Simulation summary

At the Boltzmann equation in r2SCAN level, YIr2O6 (P-31m, no. 162) (remark: without scattering by spins) shows a ratio of the best direction's lattice thermal conductivity to the worst's at 300 K by the Boltzmann equation in r2SCAN of 1.59, a lattice thermal conductivity in its worst direction at 300 K by the Boltzmann equation in r2SCAN of 7.09 W/(m K) and a mean lattice thermal conductivity at 300 K by the Boltzmann equation in r2SCAN of 9.89 W/(m K).